First-principles data

## EuTe (Fm-3m), (001) surface, 6.4 Å film
DFT (LDA) results
largest spin moment on one atom: 6.819 μB

## FeCo (Pm-3m)
DFT (r2SCAN) results
largest spin moment on one atom: 2.989 μB
expt.: ordered moment = 2.9 μB (for Fe, ordered alloy, neutron diffraction and magnetometer)

## Y6Sc6In3SiN14 (Cm)
DFT (r2SCAN) results
largest spin moment on one atom: 0.251 μB

## Mn2TiSnO6 (R3)
DFT (r2SCAN) results
largest spin moment on one atom: 4.170 μB